Calculations on a free-standing (001) slab, 1.07 nm thick, of titanium disilicide (space group Fddd, No. 70) (with a the shortest axis and c the longest, 5 atomic layers, with 5.1 N atoms/nm² adsorbed in an ordered layer on the top face, 300 K, current along [1-10], by projection on atomic spheres) with r²SCAN yield a fraction of the ballistic conductance carried by the adsorbed N atoms of 1.1 %, a G$_{layer}$/G$_{total}$ (ballistic, layer 1 from the top, Ti/Si) of 27.7 %, a G$_{layer}$/G$_{total}$ (ballistic, layer 2 from the top, Ti/Si) of 18.7 %, a G$_{layer}$/G$_{total}$ (ballistic, layer 3 from the top, Ti/Si) of 16.3 %, a G$_{layer}$/G$_{total}$ (ballistic, layer 4 from the top, Ti/Si) of 13.5 % and a G$_{layer}$/G$_{total}$ (ballistic, layer 5 from the top, Ti/Si) of 22.6 %.

With r²SCAN, we obtain for InGaZnO4 (R3m) with Hf on 6.25% of the In sites (7.7×10²⁰ cm⁻³) (crystal with Ga and Zn in separate layers, periodic array of neutral dopants, at the undoped r2SCAN lattice, site symmetry 3m, no spin-orbit coupling) (remark: not checked against measurements; another form is close in energy, and other methods may prefer it) a free-electron count per dopant of 1.

Calculations on an isolated N⁰–O⁰ atom pair (lowest electronic state found, classical scattering by the repulsive part of the potential, by centre-of-mass energy) with scalar-relativistic ωB97M-V (remark: not checked against measurements) yield a momentum-transfer cross section at 100 eV of 1.14 Å², a momentum-transfer cross section at 300 eV of 0.657 Å², a momentum-transfer cross section at 1000 eV of 0.264 Å² and a momentum-transfer cross section at 3000 eV of 0.0884 Å².

With HSE06 ΔSCF on r²SCAN+rVV10 geometries, we obtain for hydroxylated tetragonal SrTiO3(001), SrO-ended, with 3.3 OH that bridge two Sr and 3.3 lattice OH per nm² (remark: its lab check passed, but had no case like this; the real surface's full reconstruction is left out; the surface is metastable, as it has a lower form) a binding energy E$_b$ of the 1s level of interior oxygen approximately 5 Å deep (with respect to the vacuum level, aligned to one measured peak) of 532.50 eV.

With HSE06-D3(BJ)//r²SCAN+rVV10 with a CCSD(T) cluster correction, we obtain for the etch step (*Si)3SiF + H2O(g) → (*Si)2SiF(OH) + *SiH (H2O breaking the Si-Si back bond) on slab of Si(111) whose top-layer atoms are each capped with one F (1.15 nm² cell) (remark: not checked against measurements) an energy change on adsorption of the intact reactant (negative if bound) of -0.19 eV and a product energy relative to the separated reactants of -0.24 eV.

With r²SCAN, we obtain for the 24 Zn atoms in amorphous InGaZnO4 of low density (4.75 g/cm³) (defect-free, quenched sample 7) (remark: not checked against measurements; a learned potential made the glass) a width (standard deviation) of the distribution of initial-state 1s shifts over zinc atoms of 0.35 eV, a min. Zn 1s ΔE$_B$ (initial state, vs. mean) of -0.64 eV and a highest Zn 1s binding energy shift from the atoms' average in the initial-state approximation of 0.81 eV.

With ωB97X-D3(BJ), we obtain for gaseous ZrCl2(OH)2⁺ (doublet, cation of: dichlorodihydroxozirconium) a ZPE of 0.773 eV, a lowest harmonic vibrational wavenumber of 81 cm^-1 and a max. harmonic vib. freq. of 3902 cm^-1.

Calculations on an ordered monolayer of the amine C8H19N (R-NH2 → RNH2*, R = octyl) on clean α-Al$_2$O$_3$(0001) surface (2.56 molecules per nm², 1 per cell) with rev-vdW-DF2 (remark: this kind of calculation missed its lab check; such tilts were far too large) yield a polar angle of the tail axis measured from the substrate normal of 63 deg.

With CCSD(T)//PBE0-D3(BJ), we obtain for the gas-phase reaction AlH2Et → AlH3 + C2H4 (remark: the same calculation in ωB97M-V missed its lab check) a ΔH‡ (298 K), one step of 122.2 kJ/mol.

With rev-vdW-DF2 on r²SCAN+rVV10 geometries, we obtain for the reaction Si-N + NH3 → Si-NH2 + H-N of one molecule with one Si-N bond in a-Si$_4$O$_5$N$_2$ (at one 1.71 Å bond picked as typical, with the attacked Si bonded to 4 N, and the leaving N to 3 Si at angles of 113° and 129° to the bond) (remark: barely checked against measurements; a learned potential made the glass; other bonds change too; probably about 0.2 eV too low, to judge by coupled cluster on molecules; includes the molecule's move from another atom, where it may react more easily; the attacked bond doesn't fully break) a reaction barrier measured from the molecule's most stable state beside the bond of 1.25 eV.

With r²SCAN, we obtain for metallic rhodium (space group Fm$\bar{3}$m, No. 225) (under a constant hydrostatic tension of 2 GPa, in tension along [111], other stresses relaxed, stress and strain counted from the hydrostatic state) (remark: run without spin, though a magnetic state lies lower at the highest stress) an enthalpy change ΔH at a tensile strain of 1% of 2.0 meV/atom, an enthalpy change ΔH at a tensile strain of 2.5% of 11.8 meV/atom, an enthalpy change ΔH at a tensile strain of 5% of 44.1 meV/atom and an enthalpy change ΔH at a tensile strain of 7.5% of 92.3 meV/atom.

Calculations on the gas-phase dissociative ionization e⁻ + YCl2 → YCl⁺ + Cl + 2 e⁻ with r²SCAN-D4//ωB97X-D3(BJ) (remark: not checked against measurements) yield a thermodynamic threshold (T = 0 K) of 11.57 eV.

With HSE06-D3//r²SCAN+rVV10, we obtain for NH$_2$-adsorbed hydroxylated m-HfO$_2$ (001) surface, 7.6 bridging OH groups/nm² (coverage 0.95 per nm², intact) (remark: not checked against measurements) an adsorption energy (negative if bound) of -0.90 eV.

Calculations on a single helium atom on a suspended graphene membrane with one carbon atom missing with RPBE-D3(0) on r²SCAN+rVV10 geometries (remark: r2SCAN+rVV10 missed its lab check on the few such cases measured; partly strain, at r2SCAN+rVV10's lattice constant) yield a permeation TS energy (gas-phase reference) of 3.57 eV.

With RPBE//rev-vdW-DF2, we obtain for the reaction acac* + H2O* → Hacac* + OH* on Ru(0001) (Hacac: acetylacetone (enol), acac: acetylacetonate) an activation energy relative to the separately adsorbed reactants of 0.30 eV.

Calculations on one impact of a neutral 15 eV Ar atom on amorphous SiO$_2$ slab bearing 1.4 free OH groups per square nanometer (incident along the normal, aimed at a point 0.1 Å from the highest Si atom, on a line that passes 1.28 Å from O at the top and 1.96 Å from H 0.1 Å above the top, slab at 0 K) with r²SCAN molecular dynamics (remark: one trajectory, not a mean; a learned potential made the glass) yield a maximum penetration depth of Ar below the topmost surface atom (negative if above it) of -0.55 angstrom, a minimum over time of the distance from the projectile to the nearest H atom of 2.36 angstrom, a minimum over time of the distance from the projectile to the nearest O atom of 1.98 angstrom, a minimum over time of the distance from the projectile to the nearest Si atom of 1.76 angstrom, an energy of the most energetic O recoil in the target of 3.73 eV and an energy of the most energetic Si recoil in the target of 1.63 eV.

Calculations on Cl trapped at a vacancy of Ta in TaN (space group P-62m) (the lowest of the inequivalent Ta sites, Cl next to 1 Ta and 6 N) with r²SCAN yield a net Bader charge of chlorine of -0.57 e and a Bader atomic volume of chlorine of 17.0 Å^3.

With RPBE//rev-vdW-DF2, we obtain for the surface step SiH$_3$OC(CF$_3$)(CHC(CF$_3$)(O))* → SiH$_2$OC(CF$_3$)(CHC(CF$_3$)(O))* + H* on the Cu(111) surface (remark: it probably has a faster way to split; the reactant is unbound in this method, so this means little) an activation barrier relative to the adsorbed reactant of 0.14 eV.

Calculations on one Ni atom on free-standing monolayer 1H-WSe2 with one W vacancy (where it lands from above, in a periodic sheet of 80 atoms) with HSE06+rVV10 on r²SCAN+rVV10 geometries yield a HOMO level, with the atom-side vacuum level as zero of -5.29 eV and an E$_{LUMO}$ − E$_{vac}$ (atom side) of -4.31 eV.

With RPBE on rescaled r²SCAN geometries, we obtain for a free-standing (0001) slab, 0.8 nm thick, of molybdenum phosphide (space group P$\bar{6}$m2, No. 187) (5 atomic layers, both faces Mo-terminated, with 5.5 H atoms/nm² adsorbed in an ordered layer on the top face, 300 K, current along [1-100]) (remark: not checked against measurements; functionals differ widely on its moments) a ballistic conductance per unit width for a Fermi level shift of -0.2 eV of 7.95 G₀/nm, a ballistic conductance per unit width for a Fermi level shift of -0.1 eV of 8.34 G₀/nm, a ballistic conductance per unit width for a Fermi level shift of +0.1 eV of 6.45 G₀/nm and a ballistic conductance per unit width for a Fermi level shift of +0.2 eV of 6.16 G₀/nm.

With binary-encounter-Bethe (BEB) theory on Hartree-Fock orbitals with an ωB97M-V threshold, we obtain for gaseous SeF6 (name: selenium hexafluoride) (remark: not checked against measurements; its ionization threshold is unsure) a maximum total electron ionization cross section σ$_{max}$ of 8.15 Å² and a peak position of the electron-impact ionization cross section of 128 eV.

Calculations on the gas-phase reaction In(triaz)3 → In(triaz)2 + triaz (triaz: 1,3-diisopropyltriazenido) with a collision-limit estimate on ωB97M-V//PBE0-D3(BJ) (remark: not checked against measurements) yield a log10 of an upper bound on the high-pressure rate constant in s⁻¹ at 200 °C of -14.8, a log10 of an upper bound on the high-pressure rate constant in s⁻¹ at 300 °C of -8.1 and a log10 of an upper bound on the high-pressure rate constant in s⁻¹ at 400 °C of -3.4.

Calculations on a free-standing (101)-oriented anatase TiO$_2$ film (I41/amd, 4 cation layers thick) (2×1 cell, with 2 HF taken up on each face per 39 Å² cell) with one-shot HSE06 on r²SCAN+rVV10 orbitals and geometries (remark: this method missed its lab check; sensitive to the arrangement of H; the k-mesh can miss a band edge) yield an ionisation energy from the bulk band edge (mean of both faces) of 8.55 eV.

With RPBE ΔSCF on r²SCAN+rVV10 geometries, we obtain for an O atom (in C4H10AlO; bonded to C and Al, and to Si of the surface) of reacted AlMe2(OiPr) (split into C4H10AlO (on Ni and Si) and CH3 (on Si)) on clean NiSi(010) surface (indexed in Pnma with b as the shortest axis) (coverage 0.44 per nm²) (remark: not checked against measurements; the thin slab distorts; the surface is metastable, as it has a lower form; other products may be lower) a core-level O 1s binding-energy shift (relative to O bonded to C and Al in gaseous AlMe2(OiPr), after adding the adsorbate-free surface's work function) of 0.30 eV.

Calculations on the reaction of adsorbed cyclo[CCH$_2$CH$_2$CHCHCH$_2$CH$_2$CH] with adsorbed O to adsorbed cyclo[CCH$_2$CH$_2$CCHCH$_2$CH$_2$CH] and OH on Ir(211) with r²SCAN+rVV10//rev-vdW-DF2 (remark: not checked against measurements) yield a reaction energy E$_{rxn}$, non-interacting separate adsorbates of -0.04 eV.

With ωB97X-D3(BJ), we obtain for gaseous BeS⁺ (doublet, cation of: beryllium monosulfide) a Be-S internuclear distance of 1.839 angstrom.

With ωB97M-V//PBE0-D3(BJ), we obtain for the gas-phase reaction [ZnH(NEt2)]2 → 2 ZnH(NEt2) (remark: not checked against measurements; unsure, as CCSD(T) disagrees) a reaction enthalpy for dissociation at 298 K of 127.3 kJ/mol, a ΔG (298 K, 1 bar) of 72 kJ/mol, a ΔG (500 K, 1 bar) of 34 kJ/mol and a ΔG (700 K, 1 bar) of -3 kJ/mol.

Calculations on a Ga atom (bonded to 4 O; to 5 O without the defect; 2.14 Å from the defect) at an O vacancy (charge +2; the missing O was bonded to 4 Ga; nearest metals Ga at 1.9 Å, Ga at 2.1 Å, Ga at 2.2 Å, Ga at 2.4 Å and Ga at 3.6 Å) in non-crystalline Ga-Zn oxide of metal composition Ga:Zn = 5:1 with LAK on r²SCAN geometries (remark: such values missed their lab check; a learned potential made the glass) yield a C_Q(⁷¹Ga) of 14.4 MHz.

Calculations on an In atom (bonded to 5 O; 2.96 Å from the defect) at an O vacancy holding one H (charge +1; as H on metal; the missing O was bonded to 4 In; nearest metals In at 2.0 Å, In at 2.5 Å, In at 2.6 Å, In at 3.0 Å and In at 3.7 Å) in amorphous In2O3 with r²SCAN (remark: not checked against measurements; a learned potential made the glass; without the cell's charged background, about 0.2 eV higher per unit of positive charge; with the core hole its sign may differ) yield an initial-state chemical shift of the In 1s binding energy from its mean in the defect-free film of 0.20 eV and an initial-state In 1s core-level binding energy shift relative to the same atom in the defect-free structure of 0.30 eV.

Calculations on an In atom (neighbours O at 2.18, 2.24 and 2.29 Å; H at 1.86 Å; nearest metal Zn at 2.68 Å; 1.86 Å from the defect) at an O vacancy holding one H (charge -1; as H on metal; the missing O was bonded to 2 In, 1 Ga and 1 Zn; nearest metals In at 2.0 Å, In at 2.2 Å, Ga at 2.2 Å, Zn at 2.3 Å and Ga at 3.5 Å) in amorphous In-Ga-Zn-O (In:Ga:Zn = 1:3:2) with HSE06 on r²SCAN geometries (remark: such values missed their lab check, which had only other elements; a learned potential made the glass; metals trap two of the electrons, and in HSE06 such forms are almost never as stable as charge +1) yield a ¹¹⁵In NMR quadrupolar coupling parameter C_Q of 206 MHz and an asymmetry parameter of the nuclear quadrupole interaction of 0.68.

Calculations on the gas-phase electron-impact dissociative ionization GeH$_2$(PH$_3$) + e⁻ → GeH$_2$⁺ (weakly bound complex) + PH$_3$ + 2e⁻ with PBE0-D3(BJ)//ωB97X-D3(BJ) (remark: not checked against measurements) yield a thermodynamic threshold (T = 0 K) of 9.79 eV.

With PBEsol on rescaled r²SCAN geometries, we obtain for an excess chlorine atom in a-Ta$_4$N$_5$ (in one cell, at the most stable site, with nearby atoms Ta 2.38, Ta 2.45, Ta 2.48, N 2.68 Å away, without zero-point energy) (remark: not checked against measurements; a most stable site has a host atom moved to another place, and a lower one may have been missed; a learned potential made the glass) an energy of solution per solute atom at the most favorable site with respect to gas-phase Cl$_2$ of -0.75 eV.